Simulation summary

Crystal	Space group	Case	Theory	Result
K3OBr	Pm-3m	-	WC	V/N 27.7 Å³ per atom
monoclinic ordered In0.25Ga0.75P	Pm	at 6 gigapascals	HSE	computed band gap 2.00 eV
orthorhombic ordered ScSBr0.5I0.5	Pmm2	-	HSE06+D3(BJ)	V/N 26.0 Å³ per atom
trigonal MgCd3Hg2Te6	P3m1	ε_[1-100] = +1.2%, uniaxial	HSE	computed minimum direct band gap 0.830 eV